Task: estimate the GGA-PBEsol result for a nanosheet of Sn2MgCdO4.
Answer: unit-cell parameter a 3.991 Å, avg. NN distance rNN 2.070 Å, z_max − z_min of the atomic positions 1.765 Å, average distance from Cd to its 4 nearest neighbors 2.168 Å and average distance from Mg to its 4 nearest neighbors 1.974 Å